DFT results

compound  case  theory  remark  result
isolated neutral Ca–Au atom pair  lowest electronic state located, positive if the negative end points away from Au  scalar-relativistic r2SCAN  -  permanent dipole moment (PDM) at R = 1.3 Å -5.56 D; permanent dipole moment (PDM) at R = 1.4 Å -5.88 D; permanent dipole moment (PDM) at R = 1.5 Å -6.07 D; permanent dipole moment (PDM) at R = 1.6 Å 0.27 D; permanent dipole moment (PDM) at R = 1.8 Å -0.12 D; permanent dipole moment (PDM) at R = 2 Å -0.56 D
an isolated pair of neutral Cl and K atoms  lowest electronic state found, positive if the K end is positive  scalar-relativistic r2SCAN  -  permanent dipole moment (PDM) at R = 0.45 Å 3.30 D; permanent dipole moment (PDM) at R = 0.5 Å 3.18 D; permanent dipole moment (PDM) at R = 0.6 Å 2.21 D; permanent dipole moment (PDM) at R = 0.7 Å 0.95 D; permanent dipole moment (PDM) at R = 0.8 Å 0.98 D; permanent dipole moment (PDM) at R = 0.9 Å 0.91 D
gaseous COF2  -  PBE0-D3(BJ)  -  dipole moment 1.10 D; energy of the highest-lying occupied molecular orbital -10.40 eV; computed HOMO-LUMO separation 9.94 eV; E_ZPE 37.5 kJ mol⁻¹; molar entropy under standard conditions of pressure, 298 K 259 J/(mol K); ω of the strongest IR band (harmonic) 1996 cm^-1
gaseous MgPhCl  -  PBE0-D3(BJ)  -  dipole moment 2.18 D; energy of the highest-lying occupied molecular orbital -7.31 eV; computed HOMO-LUMO separation 6.08 eV; E_ZPE 239.9 kJ mol⁻¹; molar entropy under standard conditions of pressure, 298 K 366 J/(mol K); ω of the strongest IR band (harmonic) 526 cm^-1
gaseous Sc(OiPr)3  -  PBE0-D3(BJ)  -  dipole moment 0.18 D; energy of the highest-lying occupied molecular orbital -7.13 eV; computed HOMO-LUMO separation 5.83 eV; E_ZPE 769.5 kJ mol⁻¹; molar entropy under standard conditions of pressure, 298 K 619 J/(mol K); ω of the strongest IR band (harmonic) 1209 cm^-1
gaseous ZnMe2(py)  name: dimethyl(pyridine)zinc  ωB97M-V without VV10//ωB97X-D3(BJ)  -  dipole moment 5.38 D
an isolated pair of neutral Al and Y atoms  lowest electronic state found, positive if the Y end is positive  scalar-relativistic r2SCAN  -  permanent dipole moment (PDM) at R = 1.8 Å 5.95 D; permanent dipole moment (PDM) at R = 2 Å 1.87 D; permanent dipole moment (PDM) at R = 2.2 Å 2.54 D; permanent dipole moment (PDM) at R = 2.4 Å 1.94 D
gaseous Mo(OtBu)4  -  PBE0-D3(BJ)  a ground state's spin is unsure  dipole moment 0.09 D; energy of the highest-lying occupied molecular orbital -4.63 eV; computed HOMO-LUMO separation 3.87 eV; E_ZPE 1320.9 kJ mol⁻¹; molar entropy under standard conditions of pressure, 298 K 768 J/(mol K); ω of the strongest IR band (harmonic) 994 cm^-1
isolated neutral Ti–Se atom pair  lowest electronic state located, positive if the negative end points away from Se  scalar-relativistic r2SCAN  -  permanent dipole moment (PDM) at R = 2 Å -4.58 D
gaseous Cr(PF3)2  name: bis(trifluorophosphine)chromium  ωB97M-V without VV10//ωB97X-D3(BJ)  -  dipole moment 4.36 D
gaseous Al(NEtMe2)  name: (ethyldimethylamine)aluminium  ωB97M-V without VV10//ωB97X-D3(BJ)  -  dipole moment 4.95 D
gaseous Mo(allyl)3  name: tris(allyl)molybdenum  ωB97M-V without VV10//ωB97X-D3(BJ)  -  dipole moment 0.61 D